a vacant O site near the interface of orthorhombic-phase HfO<sub>2</sub>(100) on amorphous SiO<sub>2</sub> (3.0 Å into the orthorhombic HfO2 from interface 1, total charge 0, reaction: among the atoms of the O vacancy + H2, a step that breaks Hf-H and forms Hf-H and Hf-H) was studied in HISS (remark: one path at one site in one model; the start was held apart, and is no minimum; not checked against measurements), where its ΔE = E<sub>final</sub> − E<sub>initial</sub> equals -0.67 eV.

Within r2SCAN+rVV10, the reaction O-H* + O-AlMe2* → (O)2AlMe* + CH4 (later ligand exchange; following O-H* + AlMe3 → O-AlMe2* + CH4; the grafted Al is bonded to two O and one OH of the surface) on monoclinic HfO<sub>2</sub>(001) bearing 7.6 bridging OH per nm² (hydroxylated) (lateral cell size 1.06 nm²) is found to have a TS bond length of the new H-C bond of 1.39 Å, a TS bond length of the scissile O-H bond of 1.22 Å, a TS bond length of the scissile Al-C bond of 2.15 Å and a lower limit for the imaginary reaction-coordinate frequency of the activated complex of 1066 cm-1.

Within PBE0-D3(BJ) on r2SCAN+rVV10 geometries, the reaction Si-O + CH3OH → Si-OCH3 + H-O of one molecule with one Si-O bond in BPSG with an atomic ratio B:P:Si = 3:2:14 (modeled as Si<sub>28</sub>B<sub>6</sub>P<sub>4</sub>O<sub>75</sub>) (r(Si–O) = 1.63 Å, θ(Si–O–P) = 151°, one bond selected for low E<sub>TS</sub>, attacked Si CN = 4 (O), leaving O CN = 1 (P) + 1 (Si)) (remark: barely checked against measurements; the glass is a bond-switching model; probably about 0.2 eV too low, to judge by coupled cluster on molecules) is found to have a barrier height ΔE‡ relative to the infinitely separated molecule and glass of 0.27 eV and a barrier to reaction from the molecule's energetically most favourable state beside the bond of 0.82 eV.

Within r2SCAN, zinc blende GaN with Li on 8.33% of the cation sites and Ta on 8.33% of the cation sites (stress-free, one quasi-random Ga40Li4Ta4N48 cell) (remark: not checked against measurements) is found to have an energy relative to the wurtzite phase of -19.2 meV per formula unit.

Cleavage through a sheet of Pd on Mo sites in the (100) plane of Mo (space group Im-3m) (2.52 Pd per nm² or 1 per 4 primitive cells of the plane, neutral cell, cut between atomic planes 1.58 Å apart) was studied in PBEsol on rescaled r2SCAN geometries (remark: not checked against measurements; may be of another magnetic state), where its relaxed cleavage energy (sum over both faces) equals 6.12 J m-2.

Within r2SCAN, an In atom (bonded to 6 O; 2.68 Å from the defect) at an O vacancy holding one H (charge -1; as H on metal; the missing O was bonded to 4 In; nearest metals In at 2.0 Å, In at 2.2 Å, In at 2.3 Å, In at 2.4 Å and Zn at 3.3 Å) in amorphous In-Zn oxide (In:Zn = 5:1) (remark: not checked against measurements; a learned potential made the glass; it may ionize in a larger cell; metals trap two of the electrons, and in HSE06 such forms are almost never as stable as charge +1; without the cell's charged background, about 0.2 eV higher per unit of positive charge; with the core hole its sign may differ) is found to have an In 1s binding energy shift without final-state effects, relative to the In average in the defect-free film of 0.68 eV and a defect-induced initial-state shift in the In 1s binding energy of the same atom of 0.11 eV.

Within PBEsol, monoclinic P21/c Hf<sub>0.5</sub>Zr<sub>0.5</sub>O<sub>2</sub> co-doped with Ge (3.12%) and Ce (3.12%) on the cation sublattice (cell and ions relaxed to zero stress, single Hf<sub>15</sub>Zr<sub>15</sub>GeCeO<sub>64</sub> SQS cell) (remark: not checked against measurements) is found to have a shortest edge length of the pseudo-cubic unit cell of 5.119 Å, a pseudocubic lattice parameter b<sub>pc</sub>, with a<sub>pc</sub> ≤ b<sub>pc</sub> ≤ c<sub>pc</sub> of 5.177 Å and a length of the longest pseudocubic cell edge of 5.315 Å.

Ga on Mg's site next to N on O's site in MgO (space group Fm-3m) (charge -1, spin 1/2, about C4v symmetry, nucleus: Mg with 1 N at 2.08 Å and 5 O at 2.12 to 2.13 Å, 3.98 Å from the atom with the most spin) was studied in DD-PBE0 on HSE06 geometries (remark: this charge is never the stable one), where its magnesium-25 quadrupole coupling constant eQV_zz/h equals -5.82 MHz and its spin density integrated over the atom's Voronoi cell equals 0.010 electrons.

Within r2SCAN on HSE06 geometries, a substitutional rhodium impurity at the gallium site in hexagonal gallium nitride (charge 0, spin 1, about C3v symmetry, nucleus: Rh with 4 N at 1.99 to 2.07 Å, part of the defect and with the most spin) (remark: transition-metal guests' couplings missed their lab check; the orbital term is left out, and may be large) is found to have an isotropic hyperfine constant a<sub>iso</sub> of rhodium-103 of 47.7 MHz and an anisotropic ¹⁰³Rh hyperfine constant b (A∥ = a + 2b) of 14.9 MHz.

The reaction Ti-O + H2 → Ti-H + H-O of one molecule with one Ti-O bond in amorphous phase of SrTiO<sub>3</sub> (at one 1.84 Å bond picked for a low product, with the attacked Ti bonded to 5 O, and the leaving O to 1 Ti and 4 Sr at angles of 89°, 95°, 105° and 159° to the bond, at the transition state) was studied in r2SCAN+rVV10 (remark: a learned potential made the glass; other bonds change too; reducing the cations instead may be far more favourable; the attacked bond doesn't fully break), where its imaginary frequency ω<sub>i</sub> of the unstable mode in an otherwise rigid glass equals 839 cm-1, its distance of the departing oxygen atom from the attacked titanium atom equals 2.03 Å, its distance between the attacked Ti and the attacking H of the molecule equals 2.14 Å, its distance d(H–H) between the molecule's attacking atom and the atom being transferred equals 0.96 Å and its O···H distance (leaving atom to transferred atom) equals 1.30 Å.

Within optB88-vdW on rev-vdW-DF2 geometries, an ordered monolayer of the carboxylic acid C7HF5O2 (R-COOH → RCOO* + H*, R = pentafluorophenyl, H* on a surface anion) on pristine m-WO<sub>3</sub>(001) (remark: not checked against measurements; a small difference, which magnifies errors; at one density or more, protons moved, so the layer isn't quite the equation's product) is found to have a reaction energy ΔE<sub>r</sub> per molecule inserted into the monolayer (from 1.84 to 3.69 molecules/nm², negative if downhill) of -1.8 eV.

Within r2SCAN+rVV10, the band of the antisymmetric Hf-N stretch of N bonded to two C and Hf (mixed with the rock of CH3 bonded to N; symmetric N-C stretch of CH3 bonded to N; one mode per cell) at the reacting site after the step O-H* + HfCp(NMe2)3 → O-Hf(NMe2)3* + CpH on α-cristobalite SiO<sub>2</sub>(101) with a single-silanol density of 4.9 nm⁻² (A<sub>cell</sub> = 1.6 nm²) (remark: not checked against measurements; the product may have lower forms) is found to have an infrared band strength per cell for out-of-plane polarisation of 0.8 km/mol.